| compound | space group | functional | result |
|---|---|---|---|
| arsenopyrite (iron arsenide sulfide) | - | the study of doping limits (r2SCAN, against HSE06's band edges) | p-type doping limit above the valence-band top 0.19 eV; n-type doping limit below the conduction-band bottom 0.20 eV |
| tetragonal BaSe2S | P-421m, tetragonal | the study of doping limits (r2SCAN+rVV10, against HSE06's band edges) | p-type doping limit above the valence-band top -0.10 eV |